formula, system, theory, "fluorine-scandium distance in the transition-state geometry, for the bond that forms [Å]", "sulfur-oxygen distance in the transition-state geometry, for the bond that forms [Å]", S-F separation at the saddle point (bond broken in the reaction) [Å], minimum possible magnitude of the TS imaginary frequency [1/cm]
pristine bixbyite Sc2O3(111) surface, "ligand transfer O* + SF4 → O-SF3* + F*, which hands F to a top Sc atom (originally bonded to 5 O), lateral cell area of 1.67 nm²", r²SCAN+rVV10, 2.31, 1.76, 2.03, 83